Simulation summary

| Compound | System | Method | Remark | ε(+2/+1) − E_VBM, a-Hf0.5Zr0.5O2 [eV] |
|---|---|---|---|---|
| vacant O site near the boundary between non-crystalline Hf0.5Zr0.5O2 and non-crystalline SiO2 | 0.3 Å from interface 1 in a-Hf0.5Zr0.5O2, coordinated by 1 Si and 1 Zr | r2SCAN | one site in one model; a metastable level in HSE06; a lower structure may be missing; the same calculation in HSE06 missed its lab check | 3.22 |